First-principles data

[r²SCAN] tetragonal Mg3WPt12 [P4/mmm], neutral platinum vacancy (V_Pt) (site 2 of 5), 32-atom cell: mean radial shift ⟨Δr⟩ of the defect's first neighbours (negative if inward) = -0.064 Å, greatest distance moved by any host atom = 0.102 Å
[r²SCAN+rVV10] tetragonal Zr4NiGa [I422], (100) face, 10.0 Å film: calculated band gap = 0.00 eV